First-principles data

compound & space group & case & functional & remark & isotropic ¹⁸¹Ta hyperfine coupling a [MHz] \\
\hline
monoclinic HfO₂ & P2₁/c & Ta(Hf)-Y(Hf) pair, charge +1, spin 1/2, about C1 symmetry, nucleus: Ta with 7 O at 1.90 to 2.20 Å, part of the defect, 3.71 Å from the atom with the most spin & HSE06 & transition-metal guests' couplings missed their lab check; the PAW potential made test molecules' isotropic parts too large; the isotropic part lacks core polarization; in a test radical the isotropic part was over 25% off the all-electron value & -2.22 \\
monoclinic ZrO₂ & P2₁/c & C(O)-Ta(Zr) pair, charge 0, spin 1/2, on the O site with 4 Zr at a mean 2.21 Å, about C1 symmetry, nucleus: Ta with 6 O at 1.95 to 2.28 Å and 1 C at 2.04 Å, part of the defect, 2.04 Å from the atom with the most spin & HSE06 & transition-metal guests' couplings missed their lab check; this charge is never the stable one; the PAW potential made test molecules' isotropic parts too large; the isotropic part lacks core polarization; in a test radical the isotropic part was over 25% off the all-electron value & -64.4 \\